r²SCAN+rVV10 gives a free-standing ZrO2 slab (parent phase: polar orthorhombic Pca21, orientation: (001), cation layers: 2) (polar c axis, 27 Å² surface cell with 2 H2O adsorbed per face and 1 H⁺ moved from the P+ face to the P− face) (remark: not checked against measurements) an interplanar spacing of cation planes 1 and 2, indexed from the surface the polarization points toward of 2.531 angstrom.

r²SCAN+rVV10 gives an unsupported 8-cation-layer Hf0.5Zr0.5O2 (201) slab cleaved from the antipolar Pbca phase (indices defined for lattice constants 10.0, 5.2, 5.1 Å, hafnium and zirconium occupying alternate planes, nothing adsorbed) (remark: not checked against measurements) a d_1,2 (cation layers numbered from the surface, mean of both surfaces) of 1.696 angstrom, a d_2,3 (cation layers numbered from the surface, mean of both surfaces) of 1.763 angstrom, a d_3,4 (cation layers numbered from the surface, mean of both surfaces) of 1.796 angstrom and a d_4,5 (cation layers numbered from the surface, mean of both surfaces) of 1.752 angstrom.

r²SCAN+rVV10 gives a free-standing HfO2 slab (parent phase: polar orthorhombic Pca21, orientation: (100), cation layers: 8) (polar direction c, at the film's own equilibrium in-plane lattice, areas of the bulk-truncated cell, no surface passivation) (remark: not checked against measurements) a d_1,2 (cation layers numbered from the surface, mean of both surfaces) of 2.579 angstrom, a d_2,3 (cation layers numbered from the surface, mean of both surfaces) of 2.669 angstrom, a d_3,4 (cation layers numbered from the surface, mean of both surfaces) of 2.592 angstrom and a d_4,5 (cation layers numbered from the surface, mean of both surfaces) of 2.646 angstrom.